Computed values

Crystal	Symmetry	Functional	Shear modulus G [GPa]	Tensile modulus [GPa]	Poisson's ratio ν	Crystallographic density Dx [g cm⁻³]	Bulk modulus B [GPa]	Universal anisotropy
Nb-V-Ru compound Nb2V3Ru	R-3m	r2SCAN	80.4	215	0.34	8.02	220	0.07